DFT results

wurtzite AlN (P63mc), Be on Al's site next to Ge on Al's site, charge +1, spin 1/2, about C1 symmetry, nucleus: N with 4 Al at 1.89 to 1.90 Å, 2.88 Å from the atom with the most spin
functional: DD-PBE0 on HSE06 geometries
a_iso(¹⁴N): 3.56 MHz
dipolar hyperfine coupling T of ¹⁴N (A∥ = A_iso + 2T): 2.53 MHz
C_Q(¹⁴N): 0.21 MHz
Voronoi atomic spin population ρ: 0.044 electrons

h-BN, nearest-neighbor Mg(B)–Si(B) pair, at the measured lattice, charge +1, spin 1/2, about C1 symmetry, nucleus: N with 1 B at 1.39 Å, 1 Si at 1.63 Å and 1 Mg at 1.97 Å, 2.6 Å from the atom with the most spin
functional: DD-PBE0 on HSE06 geometries
a_iso(¹⁴N): 25.3 MHz
dipolar hyperfine coupling T of ¹⁴N (A∥ = A_iso + 2T): 5.66 MHz
C_Q(¹⁴N): -1.29 MHz
Voronoi atomic spin population ρ: 0.107 electrons

GaN, nearest-neighbor Al(Ga)–Ca(Ga) pair, charge +1, spin 1, about C1 symmetry, nucleus: N with 3 Ga at 1.96 to 1.98 Å and 1 Ca at 2.27 Å, with the most spin
functional: HSE
a_iso(¹⁴N): 13.5 MHz
dipolar hyperfine coupling T of ¹⁴N (A∥ = A_iso + 2T): 17.7 MHz
C_Q(¹⁴N): 4.00 MHz
EFG asymmetry parameter η: 0.01
Voronoi atomic spin population ρ: 0.752 electrons
PAW-sphere s spin population of the atom: 0.019 electrons